Simulation summary

Crystal & Case & Theory & Remark & Change in formation energy at a hydrostatic volume change of -1.5% (charge 0) [meV] & Change in formation energy at a hydrostatic volume change of +1.5% (charge 0) [meV] & Change in formation energy at -2% biaxial strain in the (001) plane (charge 0) [meV] & Change in formation energy at +2% biaxial strain in the (001) plane (charge 0) [meV] & Change in formation energy at -1% strain under uniaxial stress along [100] in the most favourable orientation (charge 0) [meV] & Change in formation energy at +1% strain under uniaxial stress along [100] in the most favourable orientation (charge 0) [meV] \\
\hline
beta-trisilicon tetranitride & Si on the N site adjacent to Si on the N site, energetically preferred configuration in each charge state & HSE & not checked against measurements & 773 & -768 & 2293 & -2396 & 332 & -347 \\